Calculated properties

Calculations on the (10-10) facet of LaAgAl4Ge2 (R-3m) (t_film = 6.1 Å) with HISS (remark: doubtful) yield a near-Fermi-level density of states (DOS, window half-width ≈ 0.2 eV) of 0.231 states/eV per atom. Calculations on a two-dimensional (2D) nanosheet of VSnS2Se2 (Pm) (1-layer slab) with r2SCAN+D3(BJ) yield a near-Fermi-level density of states (DOS, window half-width ≈ 0.2 eV) of 0.326 states/eV per atom, a near-E_F spin polarization of 61.27 % and a maximum local spin moment of 1.311 μ_B. With PBEsol, we obtain for Fe2Co (Fmmm) (remark: doubtful) a near-Fermi-level density of states (DOS, window half-width ≈ 0.2 eV) of 0.789 states/eV per atom. With v2-sregTM, we obtain for the (001) facet of Rh2Zn (I4/mmm) (t_film = 21.9 Å) a near-Fermi-level density of states (DOS, window half-width ≈ 0.2 eV) of 1.469 states/eV per atom. Calculations on the (001) facet of LaNiGe2 (Cmcm) (t_film = 4.2 Å) with HSE06 yield a near-Fermi-level density of states (DOS, window half-width ≈ 0.2 eV) of 0.382 states/eV per atom. With LDA, we obtain for the (100) facet of ThAu2Si2 (I4/mmm) (t_film = 8.6 Å) a near-Fermi-level density of states (DOS, window half-width ≈ 0.2 eV) of 0.504 states/eV per atom. Calculations on CrRh5 (P-62m) with vdW-DF3-opt2 yield a near-Fermi-level density of states (DOS, window half-width ≈ 0.2 eV) of 1.173 states/eV per atom. Calculations on the (001) facet of LaRhGe2 (Cmcm) (t_film = 8.7 Å) with HSE06 yield a near-Fermi-level density of states (DOS, window half-width ≈ 0.2 eV) of 0.444 states/eV per atom. Calculations on a (110)-cut slab of CuAl5 (t_film ≈ 9 Å, surface ∥ parent {111}_cubic, outermost Al → Ga) with r2SCAN yield a near-Fermi-level density of states (DOS, window half-width ≈ 0.2 eV) of 0.374 states/eV per atom. Calculations on the (10-11) facet of hcp Ag (P6_3/mmc) (t_film = 4.4 Å) with BLYP yield a near-Fermi-level density of states (DOS, window half-width ≈ 0.2 eV) of 0.309 states/eV per atom. Calculations on MgScRhZn (F-43m) with BEEF-vdW yield a near-Fermi-level density of states (DOS, window half-width ≈ 0.2 eV) of 0.617 states/eV per atom and an avg. Fermi velocity v_F of 5.667 10⁵ m/s. Calculations on the (110) surface of Co4NiAl5 (P4/mmm) (6.0 Å film) with PBEsol yield a near-Fermi-level density of states (DOS, window half-width ≈ 0.2 eV) of 0.739 states/eV per atom. Calculations on the (0001) facet of GdCd3 (P6_3/mmc) (t_film = 7.4 Å) with HSE06 (remark: doubtful) yield a near-Fermi-level density of states (DOS, window half-width ≈ 0.2 eV) of 0.472 states/eV per atom. With LDA, we obtain for VRh3 (Pm-3m) a near-Fermi-level density of states (DOS, window half-width ≈ 0.2 eV) of 0.615 states/eV per atom and an avg. Fermi velocity v_F of 4.788 10⁵ m/s. With r2SCAN+SOC, we obtain for the (110) facet of HfRuSb (F-43m) (t_film = 8.8 Å) a near-Fermi-level density of states (DOS, window half-width ≈ 0.2 eV) of 0.949 states/eV per atom. Calculations on the (11-20) facet of Au2Cu3InSn6 (R-3) (t_film = 7.5 Å) with r2SCAN yield a near-Fermi-level density of states (DOS, window half-width ≈ 0.2 eV) of 0.418 states/eV per atom.